crystal  space group  theory  result
SrSe₂  I4/mmm  SevenNet-0 (machine-learned potential)  volume 31 Å³ per atom
ordered ScSe₀.₅S₀.₅  R3̄m  HSE06 hybrid DFT  elastic Debye temperature 404.8 K